crystal & space group & case & functional & remark & result \\
\hline
rhombohedral Ge3Si7 & R3m & +1.5% biaxial strain in (0001), no Poisson relaxation & rSCAN & - & calculated smallest direct gap 1.153 eV \\
orthorhombic BaPdBi2 & Cmcm & - & DFT (PBEsol) & - & lowest optical phonon at the zone centre (negative if imaginary) 21.11 cm⁻¹ \\
monoclinic SrHfV2O8 & C2/m & under uniaxial strain of -0.75% in the [001] direction & r2SCAN meta-GGA & - & lowest optical phonon at the zone centre (negative if imaginary) 37.21 cm⁻¹; mean electronic relative permittivity 3.610; long-wavelength refractive index (mean over directions) 1.900 \\
tetragonal carbon dioxide & P42/mnm & at 4 GPa & DFT-LDA & - & lowest optical phonon at the zone centre (negative if imaginary) 162.4 cm⁻¹ \\
rhombohedral Mg7Se2Te5 & R3m & - & r2SCAN meta-GGA & - & hole mass (harmonic mean over directions) 0.620 m_e \\
tetragonal AlB4P4Sb & I-4 & - & DFT (PBEsol) & - & mean electron effective mass 0.34 electron masses \\
tetragonal Rb2NaAsBr2Cl4 & I4/mmm & - & PET-MAD-S 1.6 (machine-learned potential) & - & formation energy -1.6 eV per atom \\
trigonal HfZr3Pt2N2 & P3m1 & - & DFT (PBEsol) & - & volume 15 Å³ per atom \\
orthorhombic InGa2P3 & Pmm2 & - & PET-MAD-S 1.6 (machine-learned potential) & - & mean lattice thermal conductivity at 300 K 38.68 W/(m K); mean lattice thermal conductivity at 300 K with a single isotope of each element 39.93 W/(m K) \\
rhombohedral Ti3Cr2Si2C7 & R3m & - & r2SCAN meta-GGA & - & density 3.918 g/cm³; mean distance to the nearest neighbour 1.942 Å; lattice constant a 3.193 Å; lattice constant c 55.86 Å; mean distance from the Cr site to its 4 nearest neighbours 1.942 Å \\
cubic TaVMoRu & F-43m & - & PET-OMat-S (machine-learned potential) & - & volume 15 Å³ per atom \\
Cu2ZnTiS4 & I-42m & - & N12 & - & hole mass (harmonic mean over directions) 2.132 m_e; shear modulus (Hill average) 23.94 GPa; Young's modulus (Hill average) 65.56 GPa; elastic constant C11 107.1 GPa; elastic constant C12 76.62 GPa \\
triclinic CoHgC4N4Se3S & P1 & - & r2SCAN meta-GGA & - & net magnetic moment 0.2 μB per atom \\
Sr2CdO3 & Immm & - & r2SCAN meta-GGA & without LO-TO splitting & highest zone-center phonon frequency 406 cm⁻¹ \\
Bi3O4I & P4/mmm & - & r2SCANh & - & calculated smallest direct gap 2.686 eV \\
K2TaNb5O16 & P1 & - & HSE06 hybrid DFT & - & calculated band gap 4.3 eV \\
tetragonal ZrCo3Al2 & P4/mmm & - & SevenNet-0 (machine-learned potential) & - & shear modulus (Hill average) 51.64 GPa; Young's modulus (Hill average) 140.7 GPa; elastic constant C11 222.1 GPa; elastic constant C12 146.9 GPa; elastic constant C13 145.5 GPa; elastic constant C33 211.5 GPa \\
tetragonal BaRhCoP2 & I-4m2 & fixed BaRhCoAs2 cell & HSE06 hybrid DFT & - & net magnetic moment 0.2 μB per atom \\
trigonal Sc2YAl3N6 & P3m1 & - & r2SCAN meta-GGA & - & lowest optical phonon at the zone centre (negative if imaginary) 95.85 cm⁻¹; mean lattice thermal conductivity at 300 K 8.182 W/(m K); lattice thermal conductivity across the c axis at 300 K 8.377 W/(m K); mean lattice thermal conductivity at 300 K with a single isotope of each element 8.184 W/(m K) \\
rhombohedral Cd3HgTe4 & R3m & at 1 GPa & HSE06 hybrid DFT & - & lattice constant a 4.606 Å; lattice constant c 45.09 Å; density 6.305 g/cm³; mean distance to the nearest neighbour 2.819 Å; shortest distance from Cd to its first shell of neighbours 2.818 Å; longest distance from Cd to its first shell of neighbours 2.823 Å \\
tetragonal MgZrRuAg & P4mm & fixed MgZrRuRh cell & TM & - & density of states within about 0.2 eV of the Fermi level 0.580 states/eV per atom; mean Fermi velocity 3.704 10⁵ m/s \\
CdBe5S4Te2 & P3m1 & - & SCAN & - & calculated smallest direct gap 1.556 eV \\
monoclinic SnGe5S2Te4 & Cm & under uniaxial strain of +2% in the [100] direction & PET-MAD-S 1.6 (machine-learned potential) & - & lowest optical phonon at the zone centre (negative if imaginary) 38.28 cm⁻¹ \\
rhombohedral Cd4SSeTe2 & R3m & (0001) biaxial strain, ε = -0.5% & DFT (PBEsol) & - & calculated band gap 0.0 eV \\